Simulation summary

When the reactant complex of the gas-phase reaction Hf(MeCp)2(CH3)2 + Si(OH)(CH3)(OSiH3)2 → Hf(OSi(CH3)(OSiH3)2)(MeCp)(CH3)2 + MeCpH (singlet; second reactant: a molecular model of a silanol beside a methyl; surface modeled: a low-k organosilicate; MeCpH: 1-methylcyclopentadiene) is calculated with ωB97X-D3(BJ), the H–C distance (bond formed in the reaction) is 3.15 Å and the Mayer bond order of the H–C bond formed in the reaction is 0.00.

We ran ωB97X-D3(BJ) on the reactant complex of the gas-phase protolysis Pt(CH3O)(CH3)(cod) + CH3OH → Pt(CH3O)2(cod) + CH4 (singlet; cod: 1,5-cyclooctadiene) and found that its H–C distance (bond formed in the reaction) is 4.10 Å and its Mayer bond order of the H–C bond formed in the reaction is 0.00.

We ran ωB97X-D3(BJ) on the gas-phase protonolysis TS for Sn(CH3)2Cl2 + HCl → Sn(CH3)Cl3 + CH4 (on the singlet potential energy surface) and found that its distance between the H and C atoms of the bond being made is 1.36 Å and its H–C Mayer bond order (forming bond) is 0.41.

We ran ωB97X-D3(BJ) on the product complex of the gas-phase protolysis Ni(CH2CHCH2)Cp + (CH3)3CNH2 → Ni((CH3)3CNH)Cp + CH3CHCH2 (singlet state) and found that its H–C distance (bond formed in the reaction) is 1.10 Å and its Mayer bond order of the H–C bond formed in the reaction is 0.96.

We ran ωB97X-D3(BJ) on the reactant complex of the gas-phase protolysis Pt(MeCp)(CH3)2(OH) + H2O → Pt(MeCp)(CH3)(OH)2 + CH4 (singlet state) and found that its H–C distance (bond formed in the reaction) is 3.42 Å and its Mayer bond order of the H–C bond formed in the reaction is 0.00.

We ran ωB97X-D3(BJ) on the gas-phase protolysis transition state [Ga(CH3)3···CH3CH(CH3)OH]‡ leading to Ga(CH3CH(CH3)O)(CH3)2 + CH4 (on the singlet potential energy surface) and found that its distance between the H and C atoms of the bond being made is 1.43 Å and its H–C Mayer bond order (forming bond) is 0.45.

When the transition state of the gas-phase protolysis Al(CH3CH(CH3)O)(CH3)2 + PH3 → Al(CH3CH(CH3)O)(CH3)(PH2) + CH4 (on the singlet potential energy surface) is calculated with ωB97X-D3(BJ), the distance between the H and C atoms of the bond being made is 1.53 Å and the H–C Mayer bond order (forming bond) is 0.29.

We ran ωB97X-D3(BJ) on the transition state of the gas-phase protolysis TaH2(CH3)Cl2 + H2 → TaH3Cl2 + CH4 (singlet path) and found that its distance between the H and C atoms of the bond being made is 1.49 Å and its H–C Mayer bond order (forming bond) is 0.29.

When the reactant complex of the gas-phase protolysis Pt(MeCp)(CH3)F2 + HF → Pt(MeCp)F3 + CH4 (singlet state) is calculated with ωB97X-D3(BJ), the H–C distance (bond formed in the reaction) is 3.44 Å and the Mayer bond order of the H–C bond formed in the reaction is 0.00.

When the product-side complex in the gas-phase protolytic ligand exchange Rh(CH2CHCH2)3 + PH3 → Rh(CH2CHCH2)2(PH2) + CH3CHCH2 (singlet state) is calculated with ωB97X-D3(BJ), the H–C distance (bond formed in the reaction) is 1.10 Å and the Mayer bond order of the H–C bond formed in the reaction is 0.96.

We ran ωB97X-D3(BJ) on the transition state of the gas-phase protolysis SiCl(CH3)3 + CH3SH → SiCl(CH3)2(SCH3) + CH4 (singlet path) and found that its distance between the H and C atoms of the bond being made is 1.29 Å and its H–C Mayer bond order (forming bond) is 0.45.

We ran ωB97X-D3(BJ) on the reactant complex (RC) of the protolysis Al(CH3O)(CH3)2(g) + CH3OH(g) → Al(CH3O)2(CH3)(g) + CH4(g) (singlet state) and found that its H–C distance (bond formed in the reaction) is 3.55 Å and its Mayer bond order of the H–C bond formed in the reaction is 0.00.

When the transition state of the gas-phase protolysis ScCp3 + N2H4 → Sc(NH2NH)Cp2 + CpH (singlet path, step 1 of 2) is calculated with ωB97X-D3(BJ), the H–C distance (bond formed in the reaction) is 2.06 Å and the Mayer bond order of the H–C bond formed in the reaction is 0.15.